Calculated properties

crystal & symmetry & case & theory & remark & surface energy [J/m2] \\
\hline
tetragonal NpOS & P4/nmm, tetragonal & (1 0 0) facet, 3.7 Å film & r2SCAN & doubtful: it includes the strain energy of another functional's geometry & 0.41 \\